r2SCAN+rVV10 predicts that a neutral Pb vacancy (3-fold site) in Pb3SnTi2O9 in P1 (45-atom cell, from the pure elements) has a formation energy of 4.80 eV.
LDA gives a neutral Li vacancy (site 3 of 5) in Li5PCl2 in P2/m (32-atom cell, from the pure elements) (remark: doubtful: it includes the strain energy of another functional's geometry) a formation energy of 1.92 eV.
PBE+D3(BJ) predicts that the neutral Se vacancy (site 5 of 6) in monoclinic Sb$_{4}$Se$_{3}$Te$_{3}$ in Pm (40-atom cell, μ$_{i}$ = μ$_{i}$(pure element)) has a formation energy of 1.59 eV.
PBE predicts that the neutral Ni vacancy in tetragonal dinickel boride (Ni$_{2}$B) in I4/mcm (24-atom cell, B-rich growth conditions) has a formation energy of 1.15 eV.
PBEsol predicts that a neutral Cu interstitial in GeSi4 in Cm (30-atom cell, Si-rich) (remark: doubtful: it includes the strain energy of another functional's geometry) has a formation energy of 1.31 eV.
LDA gives a neutral H interstitial in C15 ZrV$_{2}$ in Fd$\bar{3}$m (24-atom cell, V-rich growth conditions) (remark: doubtful: it includes the strain energy of another functional's geometry) a formation energy of -1.15 eV.
PBEsol gives a neutral As-on-Al antisite defect (site 1 of 2) in trigonal Al$_{2}$BAs$_{3}$ in P3m1 (24-atom cell, μ$_{i}$ = μ$_{i}$(pure element)) a formation energy of 2.04 eV.
LDA gives the neutral Sb vacancy in trigonal Ga$_{3}$SbAs$_{2}$ in P3m1 (24-atom cell, μ$_{i}$ = μ$_{i}$(pure element)) (remark: doubtful: it includes the strain energy of another functional's geometry) a formation energy of 2.83 eV.
r2SCAN+rVV10 gives the neutral Sb vacancy in orthorhombic SbNbO$_{4}$ in Pna2$_{1}$ (48-atom cell, μ$_{i}$ = μ$_{i}$(pure element)) (remark: doubtful: it includes the strain energy of another functional's geometry) a formation energy of 5.86 eV.
PBEsol gives the neutral Cu vacancy (next to 2 As, 8 Cu and 2 Sb) in tetragonal Cu$_{4}$SbAs in P4mm (24-atom cell, μ$_{i}$ = μ$_{i}$(pure element)) (remark: doubtful) a formation energy of 0.24 eV.
PBEsol predicts that the neutral Hf vacancy in orthorhombic HfTiSi$_{2}$ in Pmn2$_{1}$ (32-atom cell, μ$_{i}$ = μ$_{i}$(pure element)) has a formation energy of 3.89 eV.
PET-MAD-S 1.6+D3(BJ) (machine-learned potential) gives a neutral Se vacancy (site 1 of 3) in Ga4Se3S in P3m1 (32-atom cell, from the pure elements) a formation energy of 3.32 eV.
r2SCAN gives a neutral Te-on-Se antisite defect (site 1 of 4) in trigonal WMoSe$_{2}$Te$_{2}$ in P3m1 (48-atom cell, μ$_{i}$ = μ$_{i}$(pure element)) (remark: doubtful: it includes the strain energy of another functional's geometry) a formation energy of 0.78 eV.
PBEsol predicts that a neutral C self-interstitial in tetragonal Ti$_{2}$HgC$_{2}$ in P4mm (40-atom cell, μ$_{i}$ = μ$_{i}$(pure element)) (remark: doubtful: it includes the strain energy of another functional's geometry) has a formation energy of 1.85 eV.
r2SCAN gives the neutral C vacancy in monoclinic Ti$_{3}$CN$_{2}$ in C2/m (30-atom cell, μ$_{i}$ = μ$_{i}$(pure element)) (remark: doubtful: it includes the strain energy of another functional's geometry) a formation energy of 1.22 eV.
LDA predicts that the neutral Te vacancy (site 2 of 4) in monoclinic BaSrGa$_{4}$Te$_{8}$ in C2 (28-atom cell, μ$_{i}$ = μ$_{i}$(pure element)) (remark: doubtful: it includes the strain energy of another functional's geometry) has a formation energy of 1.97 eV.
LDA predicts that a neutral Hf self-interstitial in tetragonal hafnium oxide (in-plane strain: +2.25% biaxial, plane: (001), cell size: 24 atoms, μ_Hf at the Hf-rich limit) (remark: doubtful) has a formation energy of 2.97 eV.
PBE gives a neutral H interstitial in trigonal NbMo$_{2}$CN$_{2}$ in P3m1 (24-atom cell, μ$_{i}$ = μ$_{i}$(pure element)) a formation energy of 0.87 eV.
WC predicts that the neutral Cd vacancy (next to 3 S and 1 Se) in trigonal Cd$_{3}$S$_{2}$Se in P3m1 (24-atom cell, μ$_{i}$ = μ$_{i}$(pure element)) (remark: doubtful: it includes the strain energy of another functional's geometry) has a formation energy of 3.73 eV.
PBEsol predicts that the neutral O vacancy (next to 1 Ga and 3 In) in hexagonal In$_{2}$GaAlO$_{6}$ in P$\bar{6}$m2 (30-atom cell, μ$_{i}$ = μ$_{i}$(pure element)) has a formation energy of 4.46 eV.
MACE-MPA-0 (machine-learned potential) predicts that the neutral Sb vacancy in cubic EuOs$_{4}$Sb$_{12}$ in Im$\bar{3}$ (34-atom cell, μ$_{i}$ = μ$_{i}$(pure element)) has a formation energy of 2.51 eV.
PBE gives a neutral Al-on-Ga antisite defect in tetragonal Li$_{2}$GaAlTe$_{4}$ in I$\bar{4}$ (32-atom cell, μ$_{i}$ = μ$_{i}$(pure element)) a formation energy of -0.33 eV.
r2SCAN gives a neutral Kr interstitial in orthorhombic zirconia (ZrO$_{2}$) in Ccce (in-plane strain: +2% biaxial, plane: (110), cell size: 24 atoms, μ_Zr at the Zr-rich limit) (remark: doubtful: it includes the strain energy of another functional's geometry) a formation energy of 9.08 eV.
PBE+D3(BJ) gives a neutral Al vacancy in AlSb in F-43m (32-atom cell, Sb-rich) a formation energy of 2.49 eV.